DFT results

crystal	space group	case	theory	a [angstrom]	cell parameter along the b axis [angstrom]	c-axis lattice parameter [angstrom]	average distance from the dopant site to its 4 nearest neighbors [angstrom]	relative change in volume per atom [%]
Al4InP3Sb2	#8	C_P center (site 3 of 3), 1 of 9 replaced	r²SCAN	13.44	4.008	10.05	2.007	-3.784